Simulation summary

Formula; Space group; System; Functional; Remark; Result
a-InGaZnO4 at a low density of 5.24 g/cm³; -; "O atom (bonded to 2 In and 1 Zn; 2.73 Å from the defect) at an O vacancy holding one H (charge +1; as H on metal; the missing O was bonded to 1 In and 2 Zn; nearest metals In at 1.9 Å, Zn at 2.2 Å, Zn at 2.3 Å, Zn at 3.3 Å and In at 4.1 Å)"; LAK on r²SCAN geometries; "such values missed their lab check; a learned potential made the glass; includes a lasting rearrangement of the glass"; C_Q (e²qQ/h) of ¹⁷O 5.92 MHz
surface reaction H2O* + I* ⟶ HI* + OH* on the W(110) slab; -; -; harmonic transition-state theory on optB88-vdW//rev-vdW-DF2; the same calculation in rev-vdW-DF2 missed its lab check on barriers; "log10 of the forward rate constant in s⁻¹ at 200 °C, per site at unit coverages 0.9; log10 of the forward rate constant in s⁻¹ at 300 °C, per site at unit coverages 2.8; log10 of the forward rate constant in s⁻¹ at 400 °C, per site at unit coverages 4.2; log10 kb (s⁻¹ per site, unit coverages) at 300 °C 11.7"
AlN(0001) with 0.75 ML NH2 + 0.25 ML NH3 on the surface Al atoms; -; reaction N-H* + RuCp2 → N-Ru(C5H5)* + CpH (RuCp2 = bis(cyclopentadienyl)ruthenium), cell footprint 1.00 nm², gas pressure set to 10 Pa; transition-state theory on r²SCAN+rVV10; "this method missed its lab check on sticking probabilities; the polar slab has an unscreened field"; "log10 of the net rate per site in s⁻¹ at 150 °C, for this reaction in the absence of competing ones -35.0; log10 of the net rate per site in s⁻¹ at 250 °C, for this reaction in the absence of competing ones -28.2; log10 of the net rate per site in s⁻¹ at 350 °C, for this reaction in the absence of competing ones -23.6; log10 of the net rate per site in s⁻¹ at 450 °C, for this reaction in the absence of competing ones -20.2"
amorphous Al2O3 with 7.2 F per nm²; -; reaction Al* + F* + HCl(g) → AlCl* + HF(g) at a top Al atom (originally bonded to 2 O and 2 F), 1.11 nm² cell; HSE06-D3(BJ)//r²SCAN+rVV10; "not checked against measurements; one patch of a glass that a learned potential made; the surface is metastable, as it has a lower form"; reaction energy of the ligand's uptake 0.12 eV
free pair of neutral aluminum and mercury atoms; -; pair energy minus the sum of the isolated-atom energies, lowest state found; scalar-relativistic Hartree-Fock; not checked against measurements; "pair interaction energy at an interatomic distance of 2 Å 2.818 eV; pair interaction energy at an interatomic distance of 2.2 Å 1.380 eV; pair interaction energy at an interatomic distance of 2.4 Å 0.692 eV; pair interaction energy at an interatomic distance of 2.6 Å 0.358 eV"
beta-MoB; Cmcm; -; r²SCAN with spin–orbit coupling; not checked against measurements; "specific Sharvin conductance, (111) plane 1.04 ×10¹⁵ S/m²; direction-averaged specific Sharvin conductance 1.03 ×10¹⁵ S/m²"
amorphous HfO2 with 6.7 OH per nm²; -; "C atom (bonded to 3 H and C; one of 2 alike) of intact adsorbed acetylacetone (enol), coverage 0.84 per nm²"; r²SCAN on r²SCAN+rVV10 geometries; one small patch, and a learned potential made the glass; "ground-state partial charge on C from Bader analysis 0.01 e; Bader atomic charge q(C) in the core-hole final state, hole charge counted -1.13 e; change in adsorbate Bader electron population from the ground state to the core-hole state (overestimates electron transfer) 0.09; initial-state ΔBE(C 1s) range across like atoms (max − min) 0.31 eV"
a 3-atom Ir cluster on TiN(111), with a full layer of F in the places of the next N; -; lowest form found, including any reaction with the surface; RPBE; "the same calculation in r2SCAN+rVV10 missed its lab check; it reacts with the surface, and a lower structure may well be missing; an idealized termination"; "per-atom dissociation energy of the supported cluster into isolated adatoms 0.36 eV; formation energy per atom with respect to bulk metal 2.10 eV; average binding energy per atom of the supported cluster, free-atom reference (positive = bound) 4.43 eV"
displacement of one H2O from aqueous [In(H2O)6]³⁺ by C7H4O3²⁻ to form [In(C7H5O3)(OH)(H2O)4]⁺; -; ligand, in any protonation state: salicylate; ωB97M-V/SMD//B3LYP-D4 with 12 explicit outer waters; "this method missed its lab check; the method's mean absolute error on like measurements is 1.8 log units"; "log10 of the complex formation constant at 25 °C 14.9; standard Gibbs free energy change for the reaction at 25 °C -85.1 kJ/mol"
amorphous mixed oxide of indium, gallium and zinc in the atomic proportions 2:1:3; -; "O atom (bonded to 1 In, 1 Ga and 2 Zn; 2.88 Å from the defect) at an O vacancy (charge 0; the missing O was bonded to 2 In and 2 Zn; nearest metals Zn at 1.6 Å, In at 1.7 Å, In at 2.4 Å, Zn at 2.4 Å and Zn at 3.7 Å)"; LAK on r²SCAN geometries; "such values missed their lab check; a learned potential made the glass"; C_Q (e²qQ/h) of ¹⁷O -3.38 MHz
amorphous SiO2 (OH/Si = 1/6, modeled as Si36O75H6); -; reaction Si-OH + H2O → Si-OH + H2O of one molecule with one Si-OH bond, breaking one 1.62 Å bond picked to give a low-energy product, where the target Si has 4 bonds to O and the outgoing O has 1 to H and 1 to Si, meeting at 116°; PBE0-D3(BJ) on r²SCAN+rVV10 geometries; "the glass is a bond-switching model; leaves out any barrier to the bond's final parting"; calculated transition-state band gap at Γ 7.84 eV
4H-silicon carbide; -; Si on the C site, 4H polytype, charge +1, spin 1/2, on the quasi-cubic site of C, about C1 symmetry, nucleus: Si with 4 Si at 2.16 to 2.22 Å, part of the defect and with the most spin; r²SCAN on HSE06 geometries; the isotropic part lacks core polarization; "²⁹Si isotropic hyperfine coupling constant -26.7 MHz; anisotropic HF interaction constant b for ²⁹Si (defined by A∥ = a + 2b) -38.7 MHz"
an isolated pair of neutral F and Ge atoms; -; lowest electronic state found, positive if the Ge end is positive; scalar-relativistic r²SCAN; -; "net electric dipole at a pair distance of 0.15 Å 1.65 D; net electric dipole at a pair distance of 0.2 Å -5.03 D; net electric dipole at a pair distance of 0.25 Å -4.26 D; net electric dipole at a pair distance of 0.3 Å -1.68 D; net electric dipole at a pair distance of 0.35 Å -0.67 D; net electric dipole at a pair distance of 0.4 Å 0.39 D"
amorphous Ga-Zn oxide (Ga:Zn = 5:1); -; "Ga atom (bonded to 4 O; 3.29 Å from the defect) at an O vacancy holding two H (charge 0; as two H on metals; the missing O was bonded to 3 Ga; nearest metals Ga at 1.6 Å, Ga at 2.0 Å, Ga at 2.1 Å, Ga at 3.5 Å and Ga at 3.5 Å)"; HSE06 on r²SCAN geometries; "such values missed their lab check; a learned potential made the glass"; ⁷¹Ga quadrupolar coupling constant C_Q 23.9 MHz
one Ir atom on suspended single-layer 1H-WS2 with one O substituting for S on the upper side; -; adatom site after deposition from below; r²SCAN+rVV10; this method missed its lab check; height above the mid-plane of the sheet -2.67 Å
gas-phase dissociative electron attachment e⁻ + SnCpMe3 → SnMe3 + Cp⁻; -; -; ωB97M-V//ωB97X-D3(BJ); not checked against measurements; 0 K thermochemical threshold energy 0.66 eV